{"formula": "Be3P2", "sg": "I41/acd", "xc": "r2SCAN+rVV10", "net magnetic moment μ [μB per atom]": 0.00}
{"formula": "Co3AuN (cobalt gold nitride)", "sg": "Pm-3m, No. 221", "xc": "DFT (r2SCAN)", "net magnetic moment μ [μB per atom]": 1.01}
{"formula": "Sr2GdInS4 (strontium gadolinium indium sulfide)", "sg": "I4/mmm, No. 139", "xc": "DFT (PBE)", "net magnetic moment μ [μB per atom]": 0.00}
{"formula": "KSrNiSb (potassium strontium nickel antimonide)", "sg": "Pnma, No. 62", "xc": "DFT (r2SCAN)", "net magnetic moment μ [μB per atom]": 0.00}
{"formula": "SrPtGe", "sg": "Pnma", "xc": "DFT (r2SCAN)", "net magnetic moment μ [μB per atom]": 0.00}
{"formula": "Th2N2Se", "sg": "P-3m1, No. 164", "xc": "hybrid DFT (HSE06)", "net magnetic moment μ [μB per atom]": 0.00}
{"formula": "Na5AuF4 (sodium gold fluoride)", "sg": "R-3m, No. 166", "xc": "r2SCAN+rVV10", "net magnetic moment μ [μB per atom]": 0.00}
{"formula": "Ca2FeO4 (calcium iron oxide)", "sg": "I4/mmm, No. 139", "xc": "DFT (r2SCAN)", "remark": "the magnetic order is undecided", "net magnetic moment μ [μB per atom]": 0.52}
{"formula": "MgBe2H6 (magnesium beryllium hydride)", "sg": "C2/c, No. 15", "xc": "DFT (r2SCAN)", "net magnetic moment μ [μB per atom]": 0.00}
{"formula": "elpasolite Cs2LiLuCl6", "xc": "r2SCAN0", "net magnetic moment μ [μB per atom]": 0.00}
{"formula": "CaIrO3-type Mn2O3", "xc": "r2SCAN+U", "net magnetic moment μ [μB per atom]": 0.00}
{"formula": "Sm2TiN3 (samarium titanium nitride)", "sg": "P-3m1, No. 164", "xc": "DFT (PBE)", "remark": "4f moments left out", "net magnetic moment μ [μB per atom]": 0.00}
{"formula": "intermetallic Na2Mg3Sn2", "sg": "Ibam, No. 72", "xc": "DFT (r2SCAN)", "net magnetic moment μ [μB per atom]": 0.00}
{"formula": "demicheleite-(I) (BiSI)", "xc": "r2SCAN+D4", "net magnetic moment μ [μB per atom]": 0.00}
{"formula": "NaH", "sg": "Fm-3m", "xc": "DFT (r2SCAN)", "net magnetic moment μ [μB per atom]": 0.00}
{"formula": "Rb3Sc3Sn2Se10 (rubidium scandium tin selenide)", "sg": "C2/m, No. 12", "xc": "r2SCAN+rVV10", "net magnetic moment μ [μB per atom]": 0.00}
{"formula": "PdTiF6", "sg": "Fm-3m", "xc": "DFT (r2SCAN)", "net magnetic moment μ [μB per atom]": 0.00}
{"formula": "K2SrP6 (potassium strontium phosphide)", "sg": "R-3m, No. 166", "xc": "LAK", "net magnetic moment μ [μB per atom]": 0.00}
{"formula": "Cs2CeCl6 (cesium cerium chloride)", "sg": "P-3m1, No. 164", "xc": "DFT (r2SCAN)", "net magnetic moment μ [μB per atom]": 0.00}
{"formula": "NdCrB2S", "sg": "P3m1, No. 156", "xc": "DFT (PBE)", "remark": "4f moments left out", "net magnetic moment μ [μB per atom]": 0.00}
{"formula": "intermetallic Sc2Ni2In", "sg": "P4/mbm, No. 127", "xc": "DFT (r2SCAN)", "net magnetic moment μ [μB per atom]": 0.00}
{"formula": "Na3WO3N", "sg": "Pmn21, No. 31", "xc": "r2SCAN+rVV10", "net magnetic moment μ [μB per atom]": 0.00}
{"formula": "HoOCl", "sg": "P4/nmm, No. 129", "xc": "DFT (PBE)", "remark": "4f moments left out", "net magnetic moment μ [μB per atom]": 0.00}
{"formula": "MoMn2FeB4 (molybdenum manganese iron boride)", "sg": "Pm, No. 6", "xc": "DFT (r2SCAN)", "net magnetic moment μ [μB per atom]": 0.92}